First-principles data

## cubic Ba1 Cd1 Mo1 O6 Sr1 [F-43m, #216]
HSE06 results
remark: doubtful
hole mass (harmonic mean over directions): 0.657 m_e

## Zr3PdAl3Ge2 [P-62m]
PET-OMat-S (machine-learned potential) results
remark: without LO-TO splitting
highest zone-center phonon: 326 cm⁻¹

## BaMgZnGa2 [F222]
r²SCAN+D3(BJ) results
volume: 23.2 Å³ per atom

## rhombohedral F6 Ir1 Na1 [R-3, #148], -1.5% strain applied along the [1-100] axis
r2SCAN results
remark: doubtful: the cells may be in different spin or electronic states, so their differences needn't come from the stated change; without LO-TO splitting
highest zone-center phonon: 670 cm⁻¹

## NiAlGe [P4/nmm]
SG4 results
volume: 14.1 Å³ per atom

## rhombohedral As2 Ga5 N3 [R3m, #160], (10-10) in-plane biaxial strain of +2%, no out-of-plane cell relaxation
r2SCAN results
energy relative to the unstrained cell: 10.43 meV/atom
mean in-plane stress, positive in tension: 5.082 GPa

## tetragonal ordered CdSe0.5Te0.5 [I-42d, #122], at 2 gigapascals
r2SCAN results
volume: 30.6 Å³ per atom

## ZrTiNi [P4/nmm]
HSE06 results
volume: 16.4 Å³ per atom

## rhombohedral Br1 Cd1 N1 Sr1 [R-3m, #166]
HSE06 results
computed band gap: 1.99 eV

## NbSi5Mo2Ru4 [I4/mmm]
PET-OMAD-S (machine-learned potential) results
formation energy: -0.52 eV per atom

## rock-salt ZrC [Fm-3m], +2% uniaxial strain along [111], other dimensions held
HSEsol results
density of states within about 0.2 eV of the Fermi level: 0.106 states/eV per atom
energy relative to the unstrained cell: 7.677 meV/atom
uniaxial stress, positive in tension: 9.486 GPa

## tetragonal Ga1 Pt2 Sr1 Ti1 [I-4m2, #119], (001) in-plane biaxial strain of -1.5%, no out-of-plane cell relaxation
PBEsol results
computed band gap: 0.00 eV

## tetragonal Mo1 N1 Ti1 [P4/mmm, #123]
PBEsol+SOC results
density of states within about 0.2 eV of the Fermi level: 0.836 states/eV per atom
mean Fermi velocity: 3.895 10⁵ m/s

## trigonal Cs2 F6 Pb1 [P-3m1, #164]
PBE0 results
volume: 20.8 Å³ per atom

## trigonal As2 Ca1 Mg2 [P-3m1, #164]
DD-PBE0 results
computed smallest direct gap: 2.256 eV

## TlBiTe2 [R3m]
BEEF-vdW results
lowest optical phonon at the zone centre (negative if imaginary): 33.23 cm⁻¹

## trigonal Mo2 S2 Se1 Te1 [P3m1, #156]
SCAN results
density of states within about 0.2 eV of the Fermi level: 0.333 states/eV per atom

## Co4Rh [I4/m], -1% biaxial strain in the (001) plane
HSE06 results
magnetic moment: 1.77 μB per atom

## monoclinic Ba2 Br1 C1 I1 N2 [Cm, #8], at 6 gigapascals
SOGGA results
lowest optical phonon at the zone centre (negative if imaginary): 61.80 cm⁻¹
mean electronic relative permittivity: 4.202
long-wavelength refractive index (mean over directions): 2.050

## In2BP2Sb [P3m1]
PBEsol results
density: 5.083 g/cm³
mean distance to the nearest neighbour: 2.387 Å
lattice constant a: 3.951 Å
lattice constant c: 10.25 Å
mean distance from the B site to its 4 nearest neighbours: 2.315 Å

## rhombohedral Cr3 Fe1 Mo2 [R-3m, #166]
r2SCAN results
remark: without LO-TO splitting
highest zone-center phonon: 381 cm⁻¹

## Ba2AgO4 [I4/mmm]
LDA results
remark: doubtful: the average over energy may be far from the value at the Fermi level itself, and can even change the other way
density of states within about 0.2 eV of the Fermi level: 0.176 states/eV per atom

## monoclinic Al2 Cu2 S1 Te3 [C2, #5]
PBEsol results
elastic Debye temperature: 266.8 K

## SnSeTe [P-3m1], on the lattice of PtSeTe
optB88-vdW results
remark: without LO-TO splitting
highest zone-center phonon: 202 cm⁻¹